DFT results

gaseous SeMe⁺, triplet, cation of: methylselenium
functional: B2GP-PLYP-D3(BJ)//ωB97X-D3(BJ)
remark: the singlet is spin-contaminated, so the true gap is probably about twice this
singlet–triplet electronic energy gap (E_S − E_T): 0.43 eV

cyclo[C(CH₃)CH₂CH₂CH₂CH₂]_ads → cyclo[C(CH₃)CH₂CH₂CH₂CH]_ads + H_ads at the iridium (211) surface
functional: RPBE//rev-vdW-DF2
remark: not checked against measurements
ΔE of reaction with adsorbates at infinite separation: -0.92 eV

pristine (110) facet of Ta, ordered monolayer of the carboxylic acid C19H38O2 (R-COOH → RCOO* + ½ H2, R = octadecyl), 3.72 molecules per nm², 2 per cell
functional: rev-vdW-DF2
remark: not checked against measurements
substrate work function before coating: 5.01 eV

the aqueous cleavage of the Ga-As bond of Ga(OH)2(H2O)-AsH2 (a cluster model of GaAs) by water, 1 further explicit water, in pure water, hydrolysis
functional: ωB97M-V/SMD//B3LYP-D4
remark: this method missed its lab check; the metal has fewer neighbors than in many solids, so may react far more easily than its film; the metal may hold too few waters; ωB97M-V's barriers on metals are below measured ones
Gibbs free energy barrier at 25 °C (largest rise from the reactants or any preceding minimum): 83.4 kJ/mol
lg(k/s⁻¹) per bond from Eyring theory in pure H2O at 25 °C: -1.8